Formula  System  Theory  Remark  Result
an O vacancy near the interface of Al2O3 on GaN(0001)  3.1 Å into the amorphous Al2O3 from interface 1, the Ga face, (0001), of GaN against Al2O3, at a site bonded to 3 Al  HSE  one site in one model; a metastable level; not converged with the cell's size; a lower structure may be missing; this method missed its lab check  (+2/+1) charge transition level above the VBM of GaN 2.88 eV; trap level (+2/+1) below E<sub>C</sub> of GaN 0.33 eV; E<sub>t</sub> − E<sub>v</sub> (+2/+1), a-Al<sub>2</sub>O<sub>3</sub> 3.63 eV; conduction band minimum of amorphous Al<sub>2</sub>O<sub>3</sub> minus the (+2/+1) charge transition level 1.81 eV
Ga dangling bond (backed by three N) with Si in place of the Ga near the interface of Si3N4 on the polar faces of GaN  Si<sub>3</sub>N<sub>4</sub>/GaN interface 1, gallium-polar (0001) orientation of the GaN, 0.6 Å into the GaN  TASK  one site in one model; the same calculation in HSE06 missed its lab check  (+1/0) charge transition level above the VBM of GaN 1.99 eV
interstitial H in the near-interface region of a pseudomorphic Al<sub>0.25</sub>Ga<sub>0.75</sub>N/GaN(0001) heterostructure  2.5 Å into the Al0.25Ga0.75N from interface 1, the Ga face, (0001), of GaN against Al0.25Ga0.75N, bonded to 1 N at charge +1, bonded to 3 Ga at charge -1  r²SCAN  one site in one model; the same calculation in HSE06 missed its lab check  (+1/-1) charge transition level above the VBM of GaN 2.12 eV
near-interface V_O, SiO<sub>2</sub> on the polar faces of GaN  0.7 Å deep in a-SiO<sub>2</sub> on Ga-face GaN (0001), interface 1  TASK  one site in one model; one charge is only metastable; includes a wider rearrangement of the stack; the same calculation in HSE06 missed its lab check  (-1/-2) charge transition level above the VBM of GaN 3.60 eV